Simulation summary

Task: estimate the rev-vdW-DF2 result for MoSeTe [Pm] ((001) biaxial strain, ε = +0.8%).
Answer: longest distance from Se to its first shell of neighbours 2.575 Å and strain normal to the (001) plane -0.417 %

Q: What does r2SCAN+D3(BJ) give for CdSSe4 [Pmn21] (-0.8% uniaxial strain along [100])?
A: The longest distance from Se to its first shell of neighbours is 2.914 Å and the mean transverse strain is 0.234 %.